Simulation summary

formula	symmetry	functional	remark	top optical phonon [cm-1]
Fr3BiBr6	P42/m, No. 84	r²SCAN+rVV10	without LO-TO splitting	158